Formula  Case  Functional  Bader effective charge of ruthenium in the ground state [e]  q_Bader(Ru) with the core hole (hole charge included) [e]
bare Ru(0001)  surface Ru atom (bonded to 9 Ru, and to C of the adsorbate; level with the adsorbate-free surface's top heavy atom) beside intact adsorbed benzaldehyde, coverage 0.99 per nm²  r2SCAN on r2SCAN+rVV10 geometries  0.10  -0.21